First-principles data

SiCl4 adsorbed on hydroxylated α-Al2O3(1-102), with 4.1 terminal OH and 4.1 bridging OH per nm², coverage 0.82 per nm², intact
functional: r²SCAN+rVV10
remark: at best metastable, as a reacted form is lower in r2SCAN+rVV10
E_def,surf: 2.29 eV
adsorbate preparation energy: 3.39 eV
E_int between the deformed adsorbate and surface: -6.89 eV
non-local van der Waals contribution to the adsorption energy: -0.62 eV
change in zero-point energy upon adsorption: 0.04 eV
highest harmonic vibrational frequency of the adsorbate: 823 cm⁻¹

EtOH adsorbed on amorphous SiO2 with 4.1 OH per nm², intact molecule, surface coverage 0.69 nm^-2
functional: r²SCAN+rVV10
remark: one small patch, and a learned potential made the glass; the surface is metastable, as it has a lower form
E_def,surf: 0.10 eV
adsorbate preparation energy: 0.02 eV
E_int between the deformed adsorbate and surface: -1.12 eV
non-local van der Waals contribution to the adsorption energy: -0.24 eV

HfCl4 on Si(100)-(2×1) with each dimer atom capped by a single Cl, intact molecule, surface coverage 0.85 nm^-2
functional: r²SCAN+rVV10
E_def,surf: 0.00 eV
adsorbate preparation energy: 0.01 eV
E_int between the deformed adsorbate and surface: -0.35 eV
non-local van der Waals contribution to the adsorption energy: -0.25 eV
change in zero-point energy upon adsorption: 0.01 eV
highest harmonic vibrational frequency of the adsorbate: 397 cm⁻¹

HfF4 adsorbate on a clean Cu2O(111) substrate, intact molecule, surface coverage 0.81 nm^-2
functional: r²SCAN+rVV10
remark: distant slab atoms move, so it may depend on the cell's size; the surface is metastable, as it has a lower form
E_def,surf: 1.08 eV
adsorbate preparation energy: 1.40 eV
E_int between the deformed adsorbate and surface: -4.79 eV
non-local van der Waals contribution to the adsorption energy: -0.35 eV
change in zero-point energy upon adsorption: 0.03 eV
highest harmonic vibrational frequency of the adsorbate: 668 cm⁻¹

EtOH adsorbed on bare α-MoO3(010), intact molecule, surface coverage 0.77 nm^-2
functional: r²SCAN+rVV10
E_def,surf: 0.03 eV
adsorbate preparation energy: 0.01 eV
E_int between the deformed adsorbate and surface: -0.45 eV
non-local van der Waals contribution to the adsorption energy: -0.20 eV

adsorbed OH on bare Ti(0001), intact molecule, surface coverage 0.84 nm^-2
functional: r²SCAN+rVV10
remark: the slab's magnetism is unchecked; the slab's magnetism is probably much exaggerated; at best metastable, as a reacted form is lower in r2SCAN+rVV10
E_def,surf: 0.05 eV
adsorbate preparation energy: 0.01 eV
E_int between the deformed adsorbate and surface: -5.73 eV
non-local van der Waals contribution to the adsorption energy: -0.12 eV
change in zero-point energy upon adsorption: 0.14 eV
highest harmonic vibrational frequency of the adsorbate: 3779 cm⁻¹

SiCl4 adsorbate on a clean TiC(100) substrate, intact molecule, surface coverage 0.82 nm^-2
functional: r²SCAN+rVV10
E_def,surf: 0.39 eV
adsorbate preparation energy: 4.13 eV
E_int between the deformed adsorbate and surface: -6.16 eV
non-local van der Waals contribution to the adsorption energy: -0.62 eV
change in zero-point energy upon adsorption: 0.02 eV
highest harmonic vibrational frequency of the adsorbate: 789 cm⁻¹

SiH2Cl2 adsorbed on a free sheet of graphene, coverage 0.77 per nm², intact
functional: r²SCAN+rVV10
E_def,surf: 0.00 eV
adsorbate preparation energy: 0.00 eV
E_int between the deformed adsorbate and surface: -0.33 eV
non-local van der Waals contribution to the adsorption energy: -0.21 eV
change in zero-point energy upon adsorption: 0.01 eV
highest harmonic vibrational frequency of the adsorbate: 2279 cm⁻¹

AlMeCl2 adsorbed on bare Ge(100), with buckled dimers (p(2×2)), intact molecule, surface coverage 0.78 nm^-2
functional: r²SCAN+rVV10
E_def,surf: 0.45 eV
adsorbate preparation energy: 1.11 eV
E_int between the deformed adsorbate and surface: -3.25 eV
non-local van der Waals contribution to the adsorption energy: -0.31 eV

Si0.5Ge0.5(100)-(2×1) with H-capped dimers (one H per dimer atom) and adsorbed COS, intact molecule, surface coverage 0.82 nm^-2
functional: r²SCAN+rVV10
remark: one random arrangement of the alloy
E_def,surf: 0.01 eV
adsorbate preparation energy: 0.00 eV
E_int between the deformed adsorbate and surface: -0.22 eV
non-local van der Waals contribution to the adsorption energy: -0.16 eV
change in zero-point energy upon adsorption: 0.01 eV
highest harmonic vibrational frequency of the adsorbate: 2103 cm⁻¹

hydrogen adatom on a clean copper (111) surface, areal density of adsorbates: 1.14 nm⁻²
functional: r²SCAN+rVV10
E_def,surf: 0.02 eV
E_int between the deformed adsorbate and surface: -2.71 eV
non-local van der Waals contribution to the adsorption energy: -0.03 eV
change in zero-point energy upon adsorption: 0.17 eV
highest harmonic vibrational frequency of the adsorbate: 1077 cm⁻¹

sulfur adatom on a clean rhodium (111) surface, areal density of adsorbates: 1.01 nm⁻²
functional: r²SCAN+rVV10
E_def,surf: 0.15 eV
E_int between the deformed adsorbate and surface: -5.89 eV
non-local van der Waals contribution to the adsorption energy: -0.21 eV
change in zero-point energy upon adsorption: 0.05 eV
highest harmonic vibrational frequency of the adsorbate: 387 cm⁻¹